compound	space group	case	expt.	theory	remark	surface energy [J/m²]
AgAl	R-3m	(11-20) surface, 10.2 Å film	-	DFT-PBEsol	-	1.04
gallium-I (001)	-	4.6 Å film	Ga (Cmce): mean surface energy 0.77 J/m² (293 K)	CHGNet 0.3.0 (machine-learned potential)	-	0.35
marcasite iron ditelluride (010)	-	9.2 Å film	-	DFT-PBE	doubtful: it includes the strain energy of another functional's geometry	0.89
Ag (silver)	Fm-3m	(111) surface plane, 16.8 Å film	Ag (Fm-3m): mean surface energy 1.14 J/m²	PET-OMat-S (machine-learned potential)	-	0.69
tetragonal germania (110)	-	12.5 Å film	-	DFT-r2SCAN	-	1.15
Ta2O5 (tantala)	Cmmm	(110) surface plane, 7.4 Å film	-	MACE-MPA-0 (machine-learned potential)	-	0.52
Sr3CrN3	P63/m	(0001) surface, 5.2 Å film	-	DFT-r2SCAN	-	0.70
CaCuP	P63/mmc	(11-20) surface, 8.0 Å film	-	PET-MAD-S 1.6 (machine-learned potential)	-	1.26
Fe5Co4Ni	P4/mmm	(110) surface, 4.0 Å film	-	EAM (force field)	-	1.72
MgCdZn2O4 (magnesium cadmium zinc oxide)	P3m1	(11-20) surface plane, 6.5 Å film	-	DFT (LDA)	-	1.14
Sc2In2AlN5	C2/m	(100) surface, 18.3 Å film	-	DFT-r2SCAN	-	2.78
Ag2F (silver subfluoride)	P-3m1	(10-10) surface plane, 12.5 Å film	-	DFT-PBE	doubtful: it includes the strain energy of another functional's geometry	0.47
Ca4Bi2O (calcium bismuth oxide)	I4/mmm	(100) surface plane, 7.1 Å film	-	DFT-PBEsol	-	0.95
CoN	F-43m	(110) surface, 6.0 Å film	-	PW91	doubtful: it includes the strain energy of another functional's geometry	1.26
SiHfO4 (100)	P4/nbm	7.5 Å film	-	DFT-r2SCAN	doubtful: it includes the strain energy of another functional's geometry	0.94
WGeSi	I4mm	(100) surface, 6.5 Å film	-	optB86b-vdW	doubtful: it includes the strain energy of another functional's geometry	2.59
half-Heusler NiMnSb (110)	F-43m	8.4 Å film	-	MACE-MPA-0 (machine-learned potential)	-	1.09
Mn-Fe-Ni compound MnFeNi2	P4mm	(110) surface plane, 5.2 Å film	-	MEAM (force field)	-	1.95
ordered Ge0.5Sn0.5O2 (010)	Cmmm	10.0 Å film	-	DFT-PBE	-	1.01
AuIn2	Fm-3m	(110) surface, 6.9 Å film	-	PET-OMAD-S (machine-learned potential)	-	0.69
ordered Sn0.5Si0.5O2 (100)	Pmn21	8.9 Å film	-	CHGNet 0.3.0 (machine-learned potential)	-	0.74
wurtzite aluminum nitride (10-10)	P63mc	10.8 Å film	-	DFT-PBEsol	doubtful: it includes the strain energy of another functional's geometry	2.27
ZnTe	F-43m	(110) surface, 10.7 Å film	surface energy 0.56 J/m² ((110) face, fracture energy, fracture experiments)	bond-order (force field)	-	0.74
bcc iron (110)	Im-3m	4.0 Å film	Fe (Im-3m): mean surface energy 2.1 J/m² (generally measured just below the melting point)	MACE-MPA-0 (machine-learned potential)	-	2.26
TaTe4 (tantalum tetratelluride)	P4/mcc	(100) surface plane, 13.2 Å film	-	DFT (LDA)	doubtful: it includes the strain energy of another functional's geometry	0.28
Mn-Cu compound Mn4Cu	R-3m	(10-11) surface plane, 8.5 Å film	-	DFT-PBEsol	doubtful	3.28
Mn-Co-Pt-Ni compound MnCoPtNi	Pmm2	(110) surface plane, 6.4 Å film	-	DFT-PBE	doubtful: it includes the strain energy of another functional's geometry	1.91
MoNbAs2 (molybdenum niobium arsenide)	P-3m1	(10-10) surface plane, 14.4 Å film	-	RPBE	doubtful: it includes the strain energy of another functional's geometry	1.18
monoclinic GaAlO3 (100)	-	11.7 Å film	-	SevenNet-0 (machine-learned potential)	-	0.60
L21 VMn2Si (110)	-	4.0 Å film	-	DFT-PBE	doubtful: it includes the strain energy of another functional's geometry	2.54
TaWN2 (tantalum tungsten nitride)	Pmn21	(100) surface plane, 4.6 Å film	-	DFT-PBEsol	-	1.71
Mg3Cd3S3Te2Se	P31m	(10-10) surface, 13.0 Å film	-	SevenNet-l3i5 (machine-learned potential)	-	0.26